Q: What does TASK on r2SCAN geometries give for β-Ga2O3 (C2/m) containing Ta_Ga defects at 6.3×10²⁰ cm⁻³ (1.67% of all Ga sites) (neutral impurity under periodic boundary conditions, site surrounded by 6 O, cell held at the undoped r2SCAN lattice, without spin-orbit coupling) (remark: not checked against measurements)?
A: The VBM shift upon doping, with host-core alignment is -0.032 eV, the spectral weight retained by the valence band edge is 97 %, the tantalum character of the valence band edge is 0.0 %, the spin splitting at the top of the valence band (E_minority − E_majority) is 0.000 eV, the change in CBM energy due to doping, with the host atom cores as reference is 0.002 eV and the conduction-band-edge spectral weight after doping is 95 %.

Q: What does r²SCAN give for InP (F-43m) with Te replacing 3.12% of the P atoms (6.1×10²⁰ cm⁻³) (periodic impurity array (q = 0), undoped r2SCAN+rVV10 latt. params., w/o SOC) (remark: not checked against measurements; the sampled k-points may miss some valleys)?
A: The electron Fermi energy referenced to the conduction band edge is 0.911 eV.

Q: What does RPBE-D3//r2SCAN+rVV10 give for Ru(EtCp)2 adsorbed on Si0.5Ge0.5(100), with OH on each dimer's Si and H on its Ge, on alternate sides of the row (molecular adsorbate, areal density 0.82 nm⁻²) (remark: not checked against measurements; one random arrangement of the alloy)?
A: The adsorption energy E_ads (negative = exothermic) is -0.90 eV.

Q: What does r2SCAN-D4//ωB97X-D3(BJ) give for the reactant complex for Al(CH3)3 + B(OH)(OSiH3)2 → Al(OB(OSiH3)2)(CH3)2 + CH4 in the gas phase (singlet; second reactant: a molecular model of boron's hydroxyl; surface modeled: silica) (remark: not checked against measurements)?
A: The H − H(separated reactants) at 298 K is -65.6 kJ mol⁻¹.

Task: estimate the harmonic transition-state theory on r2SCAN+rVV10//rev-vdW-DF2 result for the reaction SiIN(CH3)2* → SiN(CH3)2* + I* on Si-terminated ZrSi2(021) (axes c < a < b) (remark: the same calculation in rev-vdW-DF2 missed its lab check on barriers).
Answer: lg(k_fwd/s⁻¹) at 200 °C 10.0, lg(k_fwd/s⁻¹) at 300 °C 10.4, lg(k_fwd/s⁻¹) at 400 °C 10.7 and log10 kb (s⁻¹ per site, unit coverages) at 300 °C 1.7

Q: What does r2SCAN+rVV10 give for the etch step *Hf + *OH + HCl(g) → *Hf-Cl + H2O(g) (HCl turning OH into H2O) on hydroxylated monoclinic HfO2(-111) with 2.3×10¹⁴ terminal and 2.3×10¹⁴ bridging OH/cm² (surface area of 1.31 nm² per cell)?
A: The ΔZPE of activation from the adsorbed state is -0.06 eV, the zero-point correction to the apparent activation barrier, measured from the separated reactants is 0.01 eV and the ΔZPE_ads (before reaction) is 0.06 eV.

Task: estimate the r2SCAN-D4//ωB97X-D3(BJ) result for the gas-phase oxidative addition MoCl4 + H2 → MoH2Cl4 (remark: the same calculation in ωB97M-V missed its lab check on transition metals' reaction enthalpies).
Answer: ΔrH(298 K) 128.6 kJ mol⁻¹

Task: estimate the LDA result for rutile TiO2 with 2 Mg for Ti and 2 O vacancies in 8 formula units (lowest arrangement found, stress-free, space group P1, the ideal rutile cell's axes a ≤ b) (remark: the same calculation in PBEsol on the r2SCAN+rVV10 structure missed its lab check; the rutile cell is probably only metastable).
Answer: ε∞,aa 5.12, ε∞ along b 5.24 and ε∞ (E ∥ c) 5.36

Task: estimate the transition-state theory on optB88-vdW//r2SCAN+rVV10 (no better than guessing on published processes) result for the initial uptake of MoOF4 with no inhibitor on bare Mo(110) versus amorphous Si3N4 with 4.3 NH2 and 4.3 NH per nm² (partial pressure of the precursor: 10 Pa) (remark: r2SCAN+rVV10 missed its lab check on sticking probabilities; first steps on ideal surfaces, not a film's selectivity; one patch of a glass that a learned potential made; the slab has a lower form; this approach missed its lab check on selectivity; uptake on Mo(110) may be too high).
Answer: lg of the substrate-to-substrate uptake rate ratio, Mo(110) divided by Si3N4, T = 250 °C 0.0, lg of the substrate-to-substrate uptake rate ratio, Mo(110) divided by Si3N4, T = 400 °C 0.0 and lg of the substrate-to-substrate uptake rate ratio, Mo(110) divided by Si3N4, T = 550 °C 0.0

Task: estimate the HSE06 ΔSCF on r2SCAN+rVV10 geometries result for a C atom (in C6H6N; bonded to H and 2 C; one of 5 alike) of the adsorbed product of the step OH* + aniline → NHPh* + H2O on amorphous SiO2 with 4.1 OH per nm² (coverage 0.69 per nm²) (remark: its lab check passed, but had no case like this; one small patch, and a learned potential made the glass; the surface is metastable, as it has a lower form; the product may have lower forms).
Answer: C 1s core-electron binding energy (CEBE) from the adsorbate-free substrate's vacuum level on a scale anchored to one measured line 290.04 eV

Task: estimate the binary-encounter-Bethe (BEB) theory on Hartree-Fock orbitals with an ωB97M-V threshold result for gaseous ZnH(hmds) (name: (bis(trimethylsilyl)amido)hydridozinc) (remark: not checked against measurements).
Answer: total electron ionization cross section at 70 eV 28.2 Å², total electron ionization cross section at 100 eV 27.4 Å², total electron ionization cross section at 200 eV 21.7 Å², total electron ionization cross section at 500 eV 12.9 Å² and total electron ionization cross section at 1000 eV 7.89 Å²

Task: estimate the ωB97M-V/SMD//B3LYP-D4 with no outer waters result for the aqueous half-reaction [CrOF4(OH)]⁻ + 3 H⁺ + 3 e⁻ ⇌ [CrF4(H2O)2]⁻ (remark: this method missed its lab check; the method's mean absolute error on like measurements is 0.49 V).
Answer: standard electrode potential relative to the standard hydrogen electrode (SHE) 2.33 V